Computed values

According to DFT (r2SCAN), a neutral N vacancy in Zr5O2N5 (space group C2/m) (N-rich) has an E_f of 3.31 eV.
At the DFT (r2SCAN) level, a neutral Sn vacancy in BaAuSn3 (space group I4mm) (Sn-rich) shows an E_f of 0.75 eV.
According to DFT (r2SCAN), a neutral O vacancy in MgHgO2 (space group R-3m) (O-rich) has an E_f of 2.51 eV.
At the r²SCAN+U level, a neutral Ni monovacancy (VNi) in MgNi₄O₈ (space group R3̄m) (at the Ni-rich extreme) shows an E_f of 5.51 eV.
According to r²SCAN+U, a neutral O vacancy in Mn3TeO6 (space group R-3) (O-rich) has an E_f of 3.21 eV.
According to DFT (r2SCAN), a neutral N monovacancy (VN) in La₃N₂ (space group R3̄m) (at the N-rich extreme) has an E_f of 3.54 eV.
At the r²SCAN+rVV10 level, a neutral Se monovacancy (VSe) in PdSnSe (space group P2₁3) (at the Se-rich extreme) shows an E_f of 2.48 eV.
According to DFT (r2SCAN), a neutral O monovacancy (VO) in SnGeO₄ (space group P2₁/c) (at the O-rich extreme) has an E_f of 4.40 eV.